Simulation summary

Task: estimate the r2SCAN+rVV10 result for Tl₂CuAu₃Se₃ (space group P2/c, no. 13).
Answer: ΔHf -0.23 eV per atom